First-principles data

| Formula | Symmetry | Theory | Crystal density [g/cm3] | Cohesive energy Ec [eV per atom] | Total density of states (TDOS) at EF [per eV per atom] |
|---|---|---|---|---|---|
| MgNi2Sn | Fm-3m, #225 | r2SCAN meta-GGA | 7.58 | 3.80 | 0.48 |